Calculated properties

a collision-limit estimate on CCSD(T)//PBE0-D3(BJ) run on gas-phase reaction TiCl2(NMe2)2 → TiCl2(NMe2) + NMe2 (remark: not checked against measurements) finished: common logarithm of an upper bound on the high-pressure-limit rate constant in s⁻¹ at 200 °C = -17.0, common logarithm of an upper bound on the high-pressure-limit rate constant in s⁻¹ at 300 °C = -10.7, common logarithm of an upper bound on the high-pressure-limit rate constant in s⁻¹ at 400 °C = -6.2
a collision-limit estimate on r2SCAN-D4//PBE0-D3(BJ) run on gas-phase reaction NbMeF4 → NbF4 + Me (remark: not checked against measurements) finished: common logarithm of an upper bound on the high-pressure-limit rate constant in s⁻¹ at 200 °C = -7.3, common logarithm of an upper bound on the high-pressure-limit rate constant in s⁻¹ at 300 °C = -2.9, common logarithm of an upper bound on the high-pressure-limit rate constant in s⁻¹ at 400 °C = 0.3
a collision-limit estimate on ωB97M-V//PBE0-D3(BJ) run on gas-phase reaction InBr3(NH3) → InBr3 + NH3 (remark: not checked against measurements) finished: common logarithm of an upper bound on the high-pressure-limit rate constant in s⁻¹ at 200 °C = 4.6, common logarithm of an upper bound on the high-pressure-limit rate constant in s⁻¹ at 300 °C = 6.8, common logarithm of an upper bound on the high-pressure-limit rate constant in s⁻¹ at 400 °C = 8.3
a collision-limit estimate on ωB97M(2)//PBE0-D3(BJ) run on the gas-phase reaction BMe2(NH2) → BMe(NH2) + Me (remark: not checked against measurements) finished: common logarithm of an upper bound on the high-pressure-limit rate constant in s⁻¹ at 200 °C = -29.7, common logarithm of an upper bound on the high-pressure-limit rate constant in s⁻¹ at 300 °C = -21.2, common logarithm of an upper bound on the high-pressure-limit rate constant in s⁻¹ at 400 °C = -15.3
a collision-limit estimate on CCSD(T)//PBE0-D3(BJ) run on gas-phase reaction RuBr4 → RuBr3 + Br (remark: not checked against measurements; the program warned about an electronic state) finished: common logarithm of an upper bound on the high-pressure-limit rate constant in s⁻¹ at 200 °C = -5.3, common logarithm of an upper bound on the high-pressure-limit rate constant in s⁻¹ at 300 °C = -1.2, common logarithm of an upper bound on the high-pressure-limit rate constant in s⁻¹ at 400 °C = 1.7
a collision-limit estimate on PBE0-D3(BJ) run on gas-phase reaction Ga(nacnac)3 → Ga(nacnac)2 + nacnac, nacnac: N,N'-dimethyl-2,4-pentanediiminato (remark: not checked against measurements) finished: common logarithm of an upper bound on the high-pressure-limit rate constant in s⁻¹ at 200 °C = -5.8, common logarithm of an upper bound on the high-pressure-limit rate constant in s⁻¹ at 300 °C = -0.7, common logarithm of an upper bound on the high-pressure-limit rate constant in s⁻¹ at 400 °C = 2.8
a collision-limit estimate on CCSD(T)//PBE0-D3(BJ) run on gas-phase reaction AlCl2(OH) → AlCl2 + OH (remark: not checked against measurements) finished: common logarithm of an upper bound on the high-pressure-limit rate constant in s⁻¹ at 200 °C = -40.9, common logarithm of an upper bound on the high-pressure-limit rate constant in s⁻¹ at 300 °C = -30.7, common logarithm of an upper bound on the high-pressure-limit rate constant in s⁻¹ at 400 °C = -23.5
a collision-limit estimate on ωB97M(2)//PBE0-D3(BJ) run on gas-phase reaction GeMe3(OSiH3) → GeMe2(OSiH3) + Me (remark: not checked against measurements) finished: common logarithm of an upper bound on the high-pressure-limit rate constant in s⁻¹ at 200 °C = -19.5, common logarithm of an upper bound on the high-pressure-limit rate constant in s⁻¹ at 300 °C = -12.9, common logarithm of an upper bound on the high-pressure-limit rate constant in s⁻¹ at 400 °C = -8.2
a collision-limit estimate on ωB97M(2)//PBE0-D3(BJ) run on gas-phase reaction TeCl(hmds) → TeCl + hmds, hmds: bis(trimethylsilyl)amido (remark: not checked against measurements; spin-orbit coupling is treated only roughly) finished: common logarithm of an upper bound on the high-pressure-limit rate constant in s⁻¹ at 200 °C = -9.9, common logarithm of an upper bound on the high-pressure-limit rate constant in s⁻¹ at 300 °C = -4.7, common logarithm of an upper bound on the high-pressure-limit rate constant in s⁻¹ at 400 °C = -1.1
a collision-limit estimate on ωB97M(2)//PBE0-D3(BJ) run on gas-phase reaction ScCp2(NiPr2) → ScCp2 + NiPr2 (remark: not checked against measurements) finished: common logarithm of an upper bound on the high-pressure-limit rate constant in s⁻¹ at 200 °C = -13.0, common logarithm of an upper bound on the high-pressure-limit rate constant in s⁻¹ at 300 °C = -7.1, common logarithm of an upper bound on the high-pressure-limit rate constant in s⁻¹ at 400 °C = -2.9
a collision-limit estimate on ωB97M(2)//PBE0-D3(BJ) run on the gas-phase reaction Ge2H6 → GeH3 + GeH3 (remark: not checked against measurements) finished: common logarithm of an upper bound on the high-pressure-limit rate constant in s⁻¹ at 200 °C = -14.5, common logarithm of an upper bound on the high-pressure-limit rate constant in s⁻¹ at 300 °C = -8.9, common logarithm of an upper bound on the high-pressure-limit rate constant in s⁻¹ at 400 °C = -5.0
a collision-limit estimate on ωB97M-V//PBE0-D3(BJ) run on gas-phase reaction [ZnPh2]2 → 2 ZnPh2 (remark: not checked against measurements; the dimer is a loose pair) finished: common logarithm of an upper bound on the high-pressure-limit rate constant in s⁻¹ at 200 °C = 13.0